Computed values

HSE06 gives a (100)-oriented Pd2GeSi surface (P21, no. 4) (14.8 Å film) a calculated band gap of 0.00 eV.